Calculated properties

The Ga–C complex (Ga<sub>Si</sub>–C<sub>O</sub>) in alpha-quartz silicon(IV) oxide (No. 154) (charge 0, spin 1/2, about C1 symmetry, nucleus: O with 1 Si at 1.60 Å and 1 Ga at 1.77 Å, 3.08 Å from the atom with the most spin) was studied in HSE06, where its ¹⁷O principal hyperfine coupling constant (smallest in magnitude) equals -1.61 MHz, its principal component of A(¹⁷O) with the second-largest magnitude equals -1.80 MHz, its largest-magnitude principal value of the ¹⁷O hyperfine tensor equals -6.80 MHz and its A<sub>iso</sub>^core(¹⁷O) equals 1.15 MHz.
Within HSE06, a Fe dopant on a Hf site (Fe<sub>Hf</sub>) in monoclinic hafnium(IV) oxide (No. 14) (charge +1, spin 5/2, about C1 symmetry, nucleus: O with 3 Hf at 2.04 to 2.17 Å, 4.01 Å from the atom with the most spin) is found to have a ¹⁷O principal hyperfine coupling constant (smallest in magnitude) of -0.22 MHz, a principal component of A(¹⁷O) with the second-largest magnitude of -0.32 MHz, a largest-magnitude principal value of the ¹⁷O hyperfine tensor of -5.31 MHz and an A<sub>iso</sub>^core(¹⁷O) of 1.29 MHz.